{"compound": "CrGeSbO6", "space_group": "P4_2nm", "system": "(100)-oriented surface", "method": "r2SCAN+U", "surface energy γ [J/m2]": 1.5}
{"compound": "glaserite-type Rb3NaRu2O8", "method": "DFT-r2SCAN", "atomic volume [Å^3/atom]": 18}
{"compound": "BiScO3", "space_group": "R3c", "method": "DFT-HSE06", "computed Eg [eV]": 4.3}
{"compound": "AlAsO3", "space_group": "R-3", "method": "the RPA on formation and cohesion (on r2SCAN's orbitals)", "remark": "from grey As", "ΔEf^RPA [eV per atom]": -2.39}
{"compound": "EuCoGe3", "space_group": "I4mm", "system": "(112)-oriented surface", "method": "DFT-r2SCAN", "surface energy γ [J/m2]": 1.1}
{"compound": "Mg5Se4S", "space_group": "Immm", "system": "(105) surface", "method": "r2SCAN+rVV10", "surface energy γ [J/m2]": 0.5}
{"compound": "CoRu7", "space_group": "P-6m2", "system": "(20-21)-oriented surface", "method": "DFT-r2SCAN", "surface energy γ [J/m2]": 3.0}
{"compound": "CaNiGeN", "space_group": "P4/nmm", "method": "isotropic Eliashberg theory in r2SCAN", "superconducting critical temperature Tc (isotropic Migdal–Eliashberg, r2SCAN) [K]": 0.0}
{"compound": "PKU-5 (Al4B6O15)", "method": "G0W0 from r2SCAN", "computed difference between the direct and fundamental G0W0 band gaps without excitonic effects [eV]": 0.23}
{"compound": "BiInS2", "space_group": "Cmcm", "method": "the RPA on formation and cohesion (on r2SCAN's orbitals)", "cohesive energy E_coh from ACFDT-RPA [eV per atom]": 2.99}
{"compound": "C2H7B7P2ICl", "space_group": "P2_1/c", "system": "(110)-oriented surface", "method": "DFT-r2SCAN", "surface energy γ [J/m2]": 0.0}
{"compound": "KV4O8", "space_group": "I4/m", "system": "(110) surface", "method": "DFT-r2SCAN", "E_vac − EF [eV]": 3.3}